ScAlN₂ (Pmmn, no. 59), +3% strain applied along the [100] axis
functional: r2SCAN
longest N bond length in the first coordination shell: 2.263 Å
mean ε_trans: -0.525 %

Mg2PN3 (Cmc21), -2% biaxial strain in the (100) plane
functional: r2SCAN
longest N bond length in the first coordination shell: 1.672 Å
strain component in the direction normal to (100): 1.469 %

YScIn₂N₄ (P2/m, no. 10), +2.4% (001) biaxial strain
functional: r2SCAN
longest N bond length in the first coordination shell: 2.427 Å
strain component in the direction normal to (001): -1.193 %

GeSiN2O (Cm), +0.5% biaxial strain in the (001) plane
functional: r2SCAN
longest N bond length in the first coordination shell: 1.843 Å
strain component in the direction normal to (001): -0.296 %

GaAl2B2N5 (Imm2), at 4 GPa
functional: r2SCAN
longest N bond length in the first coordination shell: 1.917 Å
relative volume variation: -1.510 %

In₄Al₂NSbAs₄ (Pm, no. 6), +1% strain applied along the [100] axis
functional: r2SCAN
longest N bond length in the first coordination shell: 2.336 Å
mean ε_trans: -0.273 %

ScGaAlN₃ (Imm2, no. 44)
functional: PBEsol
longest N bond length in the first coordination shell: 2.188 Å

La₄N₂S₃ (C2/c, no. 15), +1.5% strain applied along the [010] axis
functional: r2SCAN
longest N bond length in the first coordination shell: 2.407 Å
mean ε_trans: -0.499 %

CH₂N₄ (P1, no. 1), at 4 GPa
functional: rVV10
longest N bond length in the first coordination shell: 1.365 Å
relative volume variation: -14.58 %

GaAl₂N₃ (Imm2, no. 44), at 9 GPa
functional: r2SCAN
longest N bond length in the first coordination shell: 1.935 Å
relative volume variation: -3.938 %

Mg₂GaPN₄ (Pmn2₁, no. 31), -0.8% (001) biaxial strain
functional: r2SCAN
longest N bond length in the first coordination shell: 1.673 Å
strain component in the direction normal to (001): 0.461 %

Sc₂AlGaN₄ (C2/m, no. 12), +2.4% (001) biaxial strain
functional: r2SCAN
longest N bond length in the first coordination shell: 2.264 Å
strain component in the direction normal to (001): -1.875 %

HfMoZrCN₂ (Cmcm, no. 63), at 4 GPa
functional: r2SCAN
longest N bond length in the first coordination shell: 2.327 Å
relative volume variation: -1.416 %

BAl₂N₃ (Cc, no. 9), -1% (100) biaxial strain
functional: r2SCAN
longest N bond length in the first coordination shell: 1.909 Å
strain component in the direction normal to (100): 0.332 %

Zn₂PN₃ (Cmc2₁, no. 36)
functional: r2SCAN
longest N bond length in the first coordination shell: 1.722 Å

Al₃NPAs (Imm2, no. 44), -1% (001) biaxial strain
functional: r2SCAN
longest N bond length in the first coordination shell: 2.022 Å
strain component in the direction normal to (001): 1.185 %

Sn₂CN₄ (Aea2, no. 41), -1.2% strain applied along the [001] axis
functional: r2SCAN
longest N bond length in the first coordination shell: 2.040 Å
mean ε_trans: 0.067 %

LaLu₃N₂Se₂F₂ (Cm, no. 8), +0.5% (010) biaxial strain
functional: r2SCAN
longest N bond length in the first coordination shell: 2.358 Å
strain component in the direction normal to (010): -0.253 %

C₆H₄ClNO₂ (P1, no. 1), at 1 GPa
functional: r2SCAN+D3(BJ)
longest N bond length in the first coordination shell: 1.338 Å
relative volume variation: -6.047 %